Simulation summary

Crystal; System; Functional; Quadrupole coupling eQVzz/h of ¹¹B [MHz]; Net spin on the atom (in its Voronoi cell) [electrons]
h-boron nitride; boron-site vacancy (V_B), at the measured lattice, charge -1, spin 1, about D3h symmetry, nucleus: B with 3 N at 1.44 to 1.45 Å, 3.3 Å from the atom with the most spin, mean of 6 alike; r2SCAN on HSE06 geometries; 3.76; 0.000